compound, system, functional, remark, core-level Ga 2p binding-energy shift (relative to its element's mean in the defect-free film) [eV]
a-InGaZnO4 (cooling rate 3 K/ps), "Ga atom (neighbours O at 1.87, 1.90 and 1.92 Å; H at 1.53 Å; nearest metal Ga at 2.96 Å; 1.53 Å from the defect) at an O vacancy holding one H (charge -1; as H on metal; the missing O was bonded to 3 Ga; nearest metals Ga at 1.9 Å, Ga at 2.4 Å, Ga at 2.5 Å, Ga at 2.7 Å and Zn at 3.4 Å)", HSE06 ΔSCF on r2SCAN geometries, "not checked against measurements; a learned potential made the glass; it may ionize in a larger cell; metals trap two of the electrons, and in HSE06 such forms are almost never as stable as charge +1; without the cell's charged background, about 0.2 eV higher per unit of positive charge", 0.08